{"formula": "attack of the F⁻ ion on Si(SiH₃)₃–Br (a cluster mimicking halogen-etched silicon) with Si–Br bond cleavage under aqueous conditions", "case": "2 extra explicit H2O, [etchant] = 1 M, associative pathway", "xc": "ωB97M-V/SMD//B3LYP-D4", "remark": "this method missed its lab check; rough, as its top isn't a saddle", "electronic part (gas phase) of the Gibbs activation barrier at 25 °C [kJ/mol]": -98.7, "continuum solvation contribution to ΔG‡ at 25 °C [kJ/mol]": 71.6, "ΔZPE‡ at 25 °C [kJ/mol]": 6.6, "thermal enthalpy contribution to ΔG‡ at 25 °C [kJ/mol]": 2.9, "−TΔS contribution to ΔG‡ at 25 °C [kJ/mol]": 43.6}
{"formula": "H₃PO₄ attack on a Hf(OH)F₂-OHf(OH)₃ cluster representing HfO₂ with Hf–O bond rupture in aqueous medium", "case": "pathway with the entering group first bound to the metal, at 1 M etchant with 3 more explicit waters", "xc": "ωB97M-V/SMD//B3LYP-D4", "remark": "this method missed its lab check; the metal has fewer neighbors than in many solids, so may react far more easily than its film; the metal may hold too few waters; ωB97M-V's barriers on metals are below measured ones; forms with a further bridge, which can be much lower, were left out", "electronic part (gas phase) of the Gibbs activation barrier at 25 °C [kJ/mol]": 129.8, "continuum solvation contribution to ΔG‡ at 25 °C [kJ/mol]": -90.9, "ΔZPE‡ at 25 °C [kJ/mol]": 5.9, "thermal enthalpy contribution to ΔG‡ at 25 °C [kJ/mol]": -9.6, "−TΔS contribution to ΔG‡ at 25 °C [kJ/mol]": 21.3}
{"formula": "wet HF etching of the Si–O bond in Si(CH₃)₂–O of the cyclic organosilicate low-k model Si(CH₃)₂O(SiH₂O)₃, aqueous", "case": "3 extra explicit H2O, [etchant] = 1 M, associative pathway", "xc": "ωB97M-V/SMD//B3LYP-D4", "remark": "this method missed its lab check", "electronic part (gas phase) of the Gibbs activation barrier at 25 °C [kJ/mol]": 41.3, "continuum solvation contribution to ΔG‡ at 25 °C [kJ/mol]": -18.6, "ΔZPE‡ at 25 °C [kJ/mol]": 14.8, "thermal enthalpy contribution to ΔG‡ at 25 °C [kJ/mol]": -2.2, "−TΔS contribution to ΔG‡ at 25 °C [kJ/mol]": 60.0}
{"formula": "reaction of InF₂(H₂O)–OIn(OH)₂(H₂O) (model compound for In₂O₃) with HF and the H₃O⁺ ion that cleaves the In–O linkage in water", "case": "route starting with metal binding of the new group, in 1 M pre-associated etchant with 3 extra explicit solvent waters", "xc": "ωB97M-V/SMD//B3LYP-D4", "remark": "this method missed its lab check; the metal has fewer neighbors than in many solids, so may react far more easily than its film; the metal may hold too few waters; ωB97M-V's barriers on metals are below measured ones; forms with a further bridge, which can be much lower, were left out", "electronic part (gas phase) of the Gibbs activation barrier at 25 °C [kJ/mol]": -15.7, "continuum solvation contribution to ΔG‡ at 25 °C [kJ/mol]": 75.9, "ΔZPE‡ at 25 °C [kJ/mol]": -7.4, "thermal enthalpy contribution to ΔG‡ at 25 °C [kJ/mol]": 2.9, "−TΔS contribution to ΔG‡ at 25 °C [kJ/mol]": -7.0}
{"formula": "the aqueous cleavage of the Si-Cl bond of Si(SiH3)3-Cl (a cluster model of silicon after a halogen's etch) by HF2⁻", "case": "4 further explicit waters, etchant at 1 mol/L, associative path", "xc": "ωB97M-V/SMD//B3LYP-D4", "remark": "this method missed its lab check; rough, as its top isn't a saddle", "electronic part (gas phase) of the Gibbs activation barrier at 25 °C [kJ/mol]": -102.8, "continuum solvation contribution to ΔG‡ at 25 °C [kJ/mol]": 65.3, "ΔZPE‡ at 25 °C [kJ/mol]": 7.6, "thermal enthalpy contribution to ΔG‡ at 25 °C [kJ/mol]": 2.0, "−TΔS contribution to ΔG‡ at 25 °C [kJ/mol]": 48.5}
{"formula": "aqueous cleavage of the Si-N bond of Si(OPO(OH)2)(OH)2-NHSiH3 (a cluster model of nitride in phosphoric acid) by HF with H3PO4", "case": "associative reaction path, 1 M etchant as a preformed complex, 3 added explicit waters", "xc": "ωB97M-V/SMD//B3LYP-D4", "remark": "this method missed its lab check; ωB97M-V's Si-N barriers are far below those from measured etch rates", "electronic part (gas phase) of the Gibbs activation barrier at 25 °C [kJ/mol]": 100.0, "continuum solvation contribution to ΔG‡ at 25 °C [kJ/mol]": -31.3, "ΔZPE‡ at 25 °C [kJ/mol]": -2.8, "thermal enthalpy contribution to ΔG‡ at 25 °C [kJ/mol]": -0.8, "−TΔS contribution to ΔG‡ at 25 °C [kJ/mol]": -1.3}
{"formula": "cleavage of the Ge-Ge linkage in the Ge cluster model Ge(OH)₃-GeH₃ by aqueous HF together with H₃O⁺", "case": "associative reaction path, 1 M etchant as a preformed complex, 3 added explicit waters", "xc": "ωB97M-V/SMD//B3LYP-D4", "remark": "this method missed its lab check; ωB97M-V's barriers for Ge and SiGe are far above those from measured etch rates", "electronic part (gas phase) of the Gibbs activation barrier at 25 °C [kJ/mol]": 127.0, "continuum solvation contribution to ΔG‡ at 25 °C [kJ/mol]": -27.9, "ΔZPE‡ at 25 °C [kJ/mol]": 17.5, "thermal enthalpy contribution to ΔG‡ at 25 °C [kJ/mol]": -3.7, "−TΔS contribution to ΔG‡ at 25 °C [kJ/mol]": 62.9}
{"formula": "wet chemical oxidation of the Si-Si bond in silicon (cluster model SiH₂(OH)-SiH₃) by aqueous ClO⁻", "case": "one-step oxidation, [etchant] = 1 M, 3 extra explicit H2O", "xc": "ωB97M-V/SMD//B3LYP-D4", "remark": "this method missed its lab check; only the oxidant's O transfer was searched, and its Cl transfer may be much faster", "electronic part (gas phase) of the Gibbs activation barrier at 25 °C [kJ/mol]": -83.9, "continuum solvation contribution to ΔG‡ at 25 °C [kJ/mol]": 52.2, "ΔZPE‡ at 25 °C [kJ/mol]": 13.0, "thermal enthalpy contribution to ΔG‡ at 25 °C [kJ/mol]": -2.9, "−TΔS contribution to ΔG‡ at 25 °C [kJ/mol]": 58.6}